monoclinic CaInO2Cl (space group C2/m, monoclinic) was studied in HSE, where its calculated max. energy gap near EF equals 4.367 eV and its calculated ε(lowest unoccupied) − ε(highest occupied) equals 4.367 eV.